{"compound": "orthorhombic CdCoF₄", "space_group": "#65", "system": "+3% shear, axes [001] and [100]", "method": "PBEsol+U", "net spin moment [μB/atom]": 0.50}
{"compound": "orthorhombic Gd₂FeSbO₇", "space_group": "#74", "method": "PBE+U", "net spin moment [μB/atom]": 0.00}
{"compound": "MoReS4", "space_group": "P-6m2", "system": "at 2 GPa", "method": "rSCAN", "net spin moment [μB/atom]": 0.14}
{"compound": "hexagonal VMoS₂Se₂", "space_group": "#187", "system": "at the lattice parameters of TaMoS₂Se₂", "method": "DFT-PBE", "net spin moment [μB/atom]": 0.15}